Simulation summary

| Formula | Symmetry | Method | Mean atomic volume [Å³ per atom] |
|---|---|---|---|
| CuW2N3 | P63/mmc | DFT (r2SCAN) | 11 |
| LaNi₂GeP | I4mm, #107 | r2SCAN+rVV10 | 16 |
| LiBi(CO₃)₂ | P2₁/m, #11 | DFT (r2SCAN) | 11 |
| CaHo3Ni4B16 | I4mm | DFT (PBEsol) | 10 |